Calculated properties

[rev-vdW-DF2] MoCl3(ads) on β-Mo2N(001) (Mo/N-term.) (remark: some starts fell apart, so it may be short-lived): vibrational zero-point energy change accompanying adsorption = 0.03 eV, net adsorbate charge (Bader partitioning of the electron density) = -1.03 e, work-function difference between the surface with and without the adsorbate, one adsorbate per 1.08 nm² = 0.42 eV, ω_max of the adsorbate (harmonic) = 326 cm^-1
[DFT-r2SCAN] monoclinic hafnium(IV) oxide in P21/c, #14, B_i, net spin 1 μB at charge +2 and 0 μB at charge +1, in a metastable form at charge +2 (remark: one charge is never the lowest (negative U); the host also self-traps holes; such values missed their lab check): emission linewidth at 0 K for hole capture by the +1 charge state = 0.57 eV
[LAK on r2SCAN geometries] amorphous Ga-Zn oxide (Ga:Zn = 1:1), O atom (bonded to 2 Ga and 2 Zn; 2.77 Å from the defect) at an O vacancy holding one H (charge -1; as H on metal; the missing O was bonded to 2 Ga and 2 Zn; nearest metals Ga at 1.3 Å, Zn at 1.8 Å, Zn at 2.1 Å, Zn at 3.2 Å and Zn at 3.4 Å) (remark: such values missed their lab check; a learned potential made the glass; metals trap two of the electrons, and in HSE06 such forms are almost never as stable as charge +1): ¹⁷O C_Q = -3.04 MHz
[DFT-r2SCAN] hexagonal carborundum (SiC) in P63mc, #186, (0001) cleavage through a layer of interstitial H, 4H polytype, 12.2 H per nm² or 1 per primitive cell of the plane, neutral cell, cut between atomic planes 1.89 Å apart, with Si outermost on one side and C on the other (remark: may depend on the slab's thickness; the guests by themselves already part the crystal): unrelaxed W_sep at large separation = 0.161 J/m2
[PBEsol ΔSCF on r2SCAN+rVV10 geometries] gaseous tetrakis(dimethylamido)zirconium (Zr(NMe2)4), C atom (bonded to 3 H and N; one of 8 alike), isolated molecule (remark: its lab check passed, but lacked some of these elements): C 1s BE (vs. E_vac, one-point calibration to experiment) = 290.79 eV, C 1s binding energy shift relative to C bonded to 4 H in gas-phase CH4 = -0.05 eV
[B3LYP-D4/C-PCM] second intermediate in the aqueous cleavage of the Si-Ge bond of Si(OSiH3)3-GeH3 (a cluster model of SiGe under its native oxide) by HF2⁻, 3 further explicit waters, etchant at 1 mol/L, associative path; at this point: with the bond broken and a new group on the center: Si-Ge bond distance (bond to the leaving group) = 4.163 Å, new Si–F bond length = 1.607 Å, ∠(new bond, bond to LG) = 169 °
[transition-state theory on ωB97M-V//r2SCAN+rVV10] α-cristobalite SiO2(101) with 4.9 single silanols per nm², reaction O-Ru(C5H5)(CO)2* + H2O → O-Ru(OH)(CO)2* + CpH (co-reactant's ligand exchange; following O-H* + RuCpEt(CO)2 → O-Ru(C5H5)(CO)2* + C2H6; the grafted Ru is bonded to one O of the surface), 1.63 nm² cell (remark: r2SCAN+rVV10 missed its lab check on barriers; the products lie above the transition state): log10 k_ads→TS (k in s⁻¹) at 300 °C = -5.2, log10 k_ads→TS (k in s⁻¹) at 400 °C = -2.5
[B2GP-PLYP-D3(BJ)//ωB97X-D3(BJ)] gas-phase negative ion formation via e⁻ + WOCl4(OH2) → WCl4(OH2) + O⁻ (remark: not checked against measurements): thermochemical threshold at 0 K = 4.95 eV
[HSE06 (relaxed in HSE06)] H interstitial in 3:1:2 (In:Ga:Zn) amorphous In-Ga-Zn oxide, 168-atom sample no. 7, Fermi level at the conduction band minimum, against ½H2 (remark: a learned potential made the glass; not checked against measurements; includes a lasting rearrangement of the glass): formation energy of the charge -1 defect at its most stable site as an OH group with two electrons trapped alongside = -0.02 eV
[DFT-r2SCAN] hexagonal rhenium (Re) in P63/mmc, #194, S solute atom at an Re lattice site near the I2 SF on (0001) (remark: this method missed its lab check; the reference site may not be converged; a lower structure may be missing): change in fault energy per 1% of sites, estimated for a dilute random solid solution = 19.6 mJ/m²
[HSE06 (relaxed in HSE06)] V_O-2H complex in a-InGaO with In:Ga = 1:1, mean over sites, Fermi level at the conduction band minimum, against ½O2 and ½H2 (remark: a learned potential made the glass; not checked against measurements): ΔE_f (charge +2) = 3.12 eV, ΔE_f (charge 0) = 3.99 eV
[scalar-relativistic r2SCAN] single gas-phase pair of neutral C and Pb atoms, lowest electronic state found, spin-unrestricted: S² expectation value at an internuclear distance of 1.1 Å = 0.00, S² expectation value at an internuclear distance of 1.2 Å = 0.00, S² expectation value at an internuclear distance of 1.3 Å = 0.00, S² expectation value at an internuclear distance of 1.4 Å = 0.00, S² expectation value at an internuclear distance of 1.5 Å = 0.00, S² expectation value at an internuclear distance of 1.6 Å = 0.00
[RPBE ΔSCF on r2SCAN+rVV10 geometries] clean Ru(0001) surface, surface Ru atom (bonded to H and 9 Ru, and to C of the adsorbate; level with the adsorbate-free surface's top heavy atom; one of 2 alike) beside the adsorbed product of the step Et* → CH2=CH2* + H* (earlier: Et is adsorbed alone), coverage 0.99 per nm² (remark: the product may have lower forms): Ru 3d5/2 binding energy (referenced to the Fermi level, calibrated to one measured line) = 279.78 eV, ΔBE(Ru 3d5/2) vs. the substrate peak = -0.22 eV
[harmonic transition-state theory on rev-vdW-DF2] reaction Ni(CH2CHCH)(Cp)* → Ni(Cp)* + CH2CHCH* on Al/Ni-terminated NiAl(110) (remark: this method missed its lab check on barriers): log10 k_fwd (s⁻¹) at 200 °C = 12.0, log10 k_fwd (s⁻¹) at 300 °C = 12.1, log10 k_fwd (s⁻¹) at 400 °C = 12.2, base-10 logarithm of the per-site reverse rate constant in s⁻¹ at 300 °C and unit coverages = 9.7
[transition-state theory on r2SCAN+rVV10] clean W(110) surface, reaction RuCp2 → Ru(C5H5)* + C5H5* (RuCp2 = bis(cyclopentadienyl)ruthenium), 1.13 nm² cell, gas at 10 Pa (remark: this method missed its lab check on sticking probabilities; a higher saddle may lie on the way; crowded by its periodic images): log10 of the reverse rate constant in s⁻¹ at 250 °C = -0.8, decadic logarithm of the reaction probability per incident molecule at 250 °C = 0.0
[HSE06 on r2SCAN geometries] amorphous In-Zn oxide (In:Zn = 1:2), In atom (neighbours O at 2.08, 2.12, 2.18 and 2.27 Å; nearest metal Zn at 2.93 Å; 2.02 Å from the defect) with the most spin in its sphere at an O vacancy (charge +1; the missing O was bonded to 1 In and 2 Zn; nearest metals Zn at 1.9 Å, In at 2.0 Å, Zn at 2.9 Å, Zn at 3.3 Å and Zn at 3.4 Å) (remark: not checked against measurements; a learned potential made the glass; it may ionize in a larger cell; this method's Ga and In couplings were 30 to 70% too small in two measured radicals; the isotropic part lacks core polarization; this form is never the stable one in HSE06): Fermi contact term for ¹¹⁵In = 2792 MHz, ¹¹⁵In hyperfine coupling tensor principal component (smallest in magnitude) = 2730 MHz, middle eigenvalue of the In-115 hyperfine matrix (ordered by magnitude) = 2735 MHz, largest-magnitude principal value of the ¹¹⁵In hyperfine tensor = 2909 MHz